amorphous 5:1:6 indium-gallium-zinc oxide, H atom (neighbours Zn at 1.67 Å (which has 3 O), In at 1.84 Å (5 O); nearest O at 2.46 and 2.65 Å) at an O vacancy with one H 2.7 Å away (charge -1; as H on metal; the missing O was bonded to 1 In and 3 Zn; the metals nearest to the vacant site are Zn at 1.6 Å, Zn at 1.8 Å, In at 2.0 Å, Zn at 2.2 Å and Zn at 3.1 Å) by r2SCAN (remark: such values missed their lab check, which had only other elements; a learned potential made the glass; it may ionize in a larger cell; metals trap two of the electrons, and in HSE06 such forms are almost never as stable as charge +1) → C_Q(²H) 0.076 MHz, quadrupolar asymmetry 0.22